Simulation summary

[PET-OMat-S (machine-learned potential)] Y2Ag2Te3S (space group Cm, monoclinic): heat of formation = -1.03 eV per atom
[LDA] LaAt3 (space group Cmcm, orthorhombic): heat of formation = -1.55 eV per atom
[r2SCAN] Ta4FeRh (space group P4/mcc, tetragonal): heat of formation = -0.16 eV per atom
[HSE06] HgZn2SeTe2 (space group Pm, monoclinic): heat of formation = -0.53 eV per atom
[rev-vdW-DF2] Au2As2SeS (space group Pc): heat of formation = -0.08 eV per atom
[HSE06] Ta3W3Mo (space group R3m, rhombohedral) (remark: doubtful: it includes the strain energy of another functional's geometry): heat of formation = -0.07 eV per atom
[AM05] La6GaSn2 (space group P-62m, hexagonal) (remark: doubtful: it includes the strain energy of another functional's geometry): heat of formation = -0.52 eV per atom
[SevenNet-0 (machine-learned potential)] Ta2VCo3 (space group P63/mmc): heat of formation = -0.28 eV per atom